{"compound": "ordered Ge0.25Si0.75", "space_group": "P-4m2, tetragonal", "system": "H substitutional on Ge (H_Ge), alloy with ordered site occupancies", "method": "r2SCAN with HSE06 band edges", "remark": "a less sure level; this method missed its lab check", "(0/−1) acceptor level above the valence band [eV]": 0.74, "(0/−1) acceptor level below the conduction band [eV]": 0.19}
{"compound": "Si(100)-(2×1):H with one H per dimer atom", "system": "reaction Si-H* + Hf(MeCp)2Me2 → Si-Hf(MeCp)2Me* + CH4 (Hf(MeCp)2Me2 = dimethylbis(methylcyclopentadienyl)hafnium), A = 1.18 nm² per cell", "method": "HSE06-D3(BJ)//r2SCAN+rVV10", "remark": "r2SCAN+rVV10 missed its lab check on barriers; crowded by its periodic images", "energy barrier with respect to the adsorbed state [eV]": 0.96}